Q: What does r2SCAN+rVV10 give for InRb<sub>2</sub>Cs<sub>3</sub>Br<sub>6</sub> (C2/m, no. 12)?
A: The elastic constant C<sub>46</sub> is -3.5 GPa.

Task: estimate the r2SCAN result for BaMg2PtSi (I4mm).
Answer: elastic constant C<sub>11</sub> 104 GPa, elastic constant C<sub>12</sub> 21.2 GPa, elastic constant C<sub>13</sub> 48.1 GPa, elastic constant C<sub>33</sub> 97.0 GPa, elastic constant C<sub>44</sub> 26.8 GPa and elastic constant C<sub>66</sub> 24.7 GPa

Q: What does r2SCAN+U give for V<sub>2</sub>CrFeO<sub>8</sub> (C2/m, no. 12)?
A: The elastic constant C<sub>46</sub> is 2.2 GPa.

Task: estimate the r2SCAN result for LaY2Ni (Pnma).
Answer: elastic constant C<sub>11</sub> 89.2 GPa, elastic constant C<sub>12</sub> 24.9 GPa, elastic constant C<sub>13</sub> 33.7 GPa, elastic constant C<sub>22</sub> 68.0 GPa, elastic constant C<sub>23</sub> 33.6 GPa and elastic constant C<sub>33</sub> 77.2 GPa